La4ZnSe3 (space group I4/mmm, no. 139) by r2SCAN+rVV10 → interband part of Im ε(ω) at a photon energy of 0.5 eV 42, interband part of Im ε(ω) at a photon energy of 0.75 eV 26, interband part of Im ε(ω) at a photon energy of 1 eV 22, interband part of Im ε(ω) at a photon energy of 1.25 eV 17, interband part of Im ε(ω) at a photon energy of 1.5 eV 13, interband part of Im ε(ω) at a photon energy of 2 eV 7.6